DFT results

Q: What does r2SCAN+rVV10 give for the (01-1) surface of LiAlGe6 in P-1?
A: The surface energy σ is 1.04 J m⁻².

Q: What does r²SCAN give for Be3GeS5 in C2221?
A: The magnetic moment per atom is 0.00 μB/atom.

Task: estimate the r²SCAN result for YAlF6(01-12) in R-3.
Answer: ionization energy 8.92 eV

Task: estimate the r²SCAN result for Ho2AgIn3 in P3m1.
Answer: modulus of rigidity (G) 42 GPa and E-modulus 106 GPa

Task: estimate the r²SCAN result for MnSiP5 in Cm.
Answer: mass density 3.74 g/cm3, energy relative to competing phases 32 meV/atom and atomization energy per atom 3.81 eV per atom

Q: What does r2SCAN+rVV10 give for the (211) surface of double perovskite Cs2AgGaBr6 in Fm-3m?
A: The surface energy σ is 0.28 J m⁻².

Q: What does HSE06+D3 give for ordered Ga0.5Al0.5Te in R3m?
A: The ΔH_f is -0.40 eV per atom.

Q: What does r2SCAN+rVV10 give for SrPb4Te5(100) in I4/m?
A: The surface energy σ is 0.44 J m⁻².

Task: estimate the r²SCAN result for Hf3V4N8 in P63/mmc.
Answer: cell volume per atom 10.2 Å^3/atom

Task: estimate the HSE06+D3 result for CuBeAuGeTe4 in I-4.
Answer: calculated energy band gap 0.86 eV

Task: estimate the r2SCAN+rVV10 result for GaAlH4S2BrCl5 in P1.
Answer: magnetic moment per atom 0.00 μB/atom

Task: estimate the r²SCAN result for NiSc4N4H in Immm.
Answer: cell volume per atom 10.5 Å^3/atom

Q: What does r²SCAN give for Tm3O4F in C2/m (remark: 4f moments left out)?
A: The magnetic moment per atom is 0.00 μB/atom.

Q: What does r²SCAN give for Sm2B4O9 in P-1?
A: The mass density is 5.63 g/cm3 and the energy relative to competing phases is 4 meV/atom.

Task: estimate the HSE result for GeAs in Pbam.
Answer: magnetic moment per atom 0.00 μB/atom

Q: What does r²SCAN give for the (011) surface of Ti3InN in Cmcm?
A: The WF is 3.86 eV.